## PPt$_{4}$Si (space group No. 166)
hybrid DFT (HSE06) results
remark: doubtful: the cell is unstable against strain in DFT
second-order elastic constant C$_{11}$: 161.1 GPa
second-order elastic constant C$_{12}$: 332.7 GPa
second-order elastic constant C$_{13}$: 190.4 GPa
second-order elastic constant C$_{33}$: 299.4 GPa
second-order elastic constant C$_{44}$: -207.2 GPa

## Au$_{2}$InSn$_{3}$ (space group No. 187)
SevenNet-l3i5 (machine-learned potential) results
second-order elastic constant C$_{11}$: 37.10 GPa
second-order elastic constant C$_{12}$: 47.18 GPa
second-order elastic constant C$_{13}$: 51.62 GPa
second-order elastic constant C$_{33}$: 68.49 GPa
second-order elastic constant C$_{44}$: 3.25 GPa

## InB2P3 (space group P3m1)
DFT-PBEsol results
remark: doubtful: the cell is unstable against strain in DFT
second-order elastic constant C$_{11}$: 226.9 GPa
second-order elastic constant C$_{12}$: 59.39 GPa
second-order elastic constant C$_{13}$: 29.11 GPa
second-order elastic constant C$_{33}$: 52.81 GPa
second-order elastic constant C$_{44}$: -23.85 GPa

## CaCu$_{5}$Si (space group No. 123)
DFT-PBEsol results
remark: doubtful: the cell is unstable against strain in DFT
second-order elastic constant C$_{11}$: 169.3 GPa
second-order elastic constant C$_{12}$: 44.26 GPa
second-order elastic constant C$_{13}$: 86.87 GPa
second-order elastic constant C$_{33}$: 86.21 GPa
second-order elastic constant C$_{44}$: -32.37 GPa